First-principles data

r²SCAN predicts that trigonal NaMgCuF$_{6}$ (P312, No. 149) has a formation energy of -2.72 eV per atom.
PBEsol gives tetragonal Co$_{2}$AlRu$_{3}$Cu$_{2}$ (I4mm, No. 107) (remark: doubtful: the cell and its end members may not have kept one structure) an energy of mixing from CoRu2Cu and CoAl2Cu in the P4/mmm structure of -36.09 meV/atom.
PBEsol gives monoclinic Li$_{6}$YLuAs$_{4}$ (C2/m, No. 12) a formation energy of -1.00 eV per atom.
DD-RSH-CAM+SOC gives monoclinic Ba$_{3}$SrC$_{8}$ (C2, No. 5) (+5.4% shear, axes [100] and [010]) a computed band gap of 4.85 eV.